DFT results

DFT (PBE) gives orthorhombic MoW2Si6 (#69) (remark: doubtful) a N(E) within ~0.2 eV of EF of 0.080 states/eV per atom.
DFT-LDA gives orthorhombic SnSi4CGe4 (#44) a N(E) within ~0.2 eV of EF of 0.117 states/eV per atom.
DFT (PBE) predicts that the rhombohedral Si2CGe(11-20) surface (#160) (8.8 Å thick layer) has a N(E) within ~0.2 eV of EF of 0.257 states/eV per atom.
DFT (PBEsol) predicts that the orthorhombic Mn2YGeC(100) surface (#63) (5.6 Å thick layer) has a N(E) within ~0.2 eV of EF of 0.657 states/eV per atom and a DOS spin polarization near EF of -8.12 %.
DFT (r2SCAN) gives the tetragonal AgZr2(001) surface (#139) (17.9 Å thick layer) a N(E) within ~0.2 eV of EF of 0.934 states/eV per atom.
DFT (PBE) predicts that the orthorhombic CoFe3(010) surface (#65) (6.0 Å thick layer) has a N(E) within ~0.2 eV of EF of 0.917 states/eV per atom, a DOS spin polarization near EF of -60.25 % and a maximum atom-resolved spin moment of 2.728 μB.
DFT (PBE) gives tetragonal AgCo3 (#139) a N(E) within ~0.2 eV of EF of 1.336 states/eV per atom, a mean Fermi velocity ⟨vF⟩ of 2.535 10⁵ m/s, a DOS spin polarization near EF of -77.52 % and a maximum atom-resolved spin moment of 1.785 μB.
DFT (r2SCAN) gives Li3Ga2 (R-3m) a N(E) within ~0.2 eV of EF of 0.177 states/eV per atom.
DFT (r2SCAN) gives a thin (11-20)-oriented layer of Si3C (~8 Å thick, outermost Si replaced by Sn) a N(E) within ~0.2 eV of EF of 0.285 states/eV per atom.
PBE+D3(BJ) gives a two-dimensional structure of trigonal ZrSeTe (#164) (2 ML) a N(E) within ~0.2 eV of EF of 0.246 states/eV per atom.
DFT-LDA gives a (100) film of CaN2 (about 9 Å thick, with Sr for the outermost Ca) a N(E) within ~0.2 eV of EF of 0.567 states/eV per atom.
DFT (PBEsol) gives monoclinic RhRu2 (#15) a N(E) within ~0.2 eV of EF of 0.833 states/eV per atom.